Calculated properties

1. WP2 (C2/m), -3% biaxial strain in the (100) plane: HSE06 density of states within about 0.2 eV of the Fermi energy 0.173 states/eV per atom, strain-induced change in total energy 37.16 meV/atom, mean in-plane normal stress in the tension-positive convention -14.43 GPa
2. AlBaMg (I4/mmm, tetragonal), under uniaxial strain of -2% in the [110] direction: HSE06 density of states within about 0.2 eV of the Fermi energy 0.552 states/eV per atom, strain-induced change in total energy 1.676 meV/atom, uniaxial normal stress (compression negative) -0.914 GPa
3. CSiTi2 (Pmn2_1, orthorhombic), in the Zr2CSi lattice: MS1 density of states within about 0.2 eV of the Fermi energy 0.363 states/eV per atom
4. Cu2Mg3Sn (P4/mmm, tetragonal): r2SCAN density of states within about 0.2 eV of the Fermi energy 0.297 states/eV per atom
5. C2CoLu (Amm2, orthorhombic): LDA density of states within about 0.2 eV of the Fermi energy 0.396 states/eV per atom
6. Ni3YZn2 (Cmmm, orthorhombic): LAK density of states within about 0.2 eV of the Fermi energy 0.649 states/eV per atom
7. AgHf2Pd (Fm-3m, cubic): PBEsol density of states within about 0.2 eV of the Fermi energy 1.063 states/eV per atom, mean magnitude of the group velocity on the Fermi surface 3.897 10⁵ m/s
8. NiSe2 (P-3m1, trigonal), -1.2% biaxial strain parallel to (0001): mBEEF density of states within about 0.2 eV of the Fermi energy 0.420 states/eV per atom, mean magnitude of the group velocity on the Fermi surface 4.776 10⁵ m/s
9. C3Ti4 (Cmmm, orthorhombic): WC density of states within about 0.2 eV of the Fermi energy 0.445 states/eV per atom
10. Al4CoCuNi2 (Pmmm, orthorhombic): LDA density of states within about 0.2 eV of the Fermi energy 0.470 states/eV per atom
11. CN3TiW3 (P-6m2, hexagonal): SCAN density of states within about 0.2 eV of the Fermi energy 0.245 states/eV per atom
12. AlAsGaN (P3m1, trigonal): PBEsol density of states within about 0.2 eV of the Fermi energy 0.150 states/eV per atom, unscreened plasma energy averaged over polarisation directions 2.627 eV, intraband plasma energy for polarisation parallel to the basal plane 2.871 eV, bare c-axis plasma frequency ωp,c 2.053 eV, (ρλ)_avg over directions 40.51 10⁻¹⁶ Ω m², in-plane ρ0 × λ (⊥ c) 32.62 10⁻¹⁶ Ω m²
13. AlB2-type HfB2 (P6/mmm), +2.25% biaxial strain in the (10-10) plane, other dimensions held: r2SCAN+D3(BJ)+SOC density of states within about 0.2 eV of the Fermi energy 0.094 states/eV per atom, strain-induced change in total energy 19.74 meV/atom, mean in-plane normal stress in the tension-positive convention 13.69 GPa
14. AgCu (I4_1/amd, tetragonal): PBEsol+SOC density of states within about 0.2 eV of the Fermi energy 0.285 states/eV per atom
15. As2BiLa3 (P-3m1, trigonal): HSE06 density of states within about 0.2 eV of the Fermi energy 0.097 states/eV per atom
16. Mo2TiTe6 (R-3), on the lattice of Hf2TiTe6: LDA+SOC density of states within about 0.2 eV of the Fermi energy 0.936 states/eV per atom, largest atomic spin magnetic moment 0.001 μ_B